Calculated properties

PBEsol gives BaIrBi2 (space group Cmcm, no. 63) a volume of 29 Å^3/atom.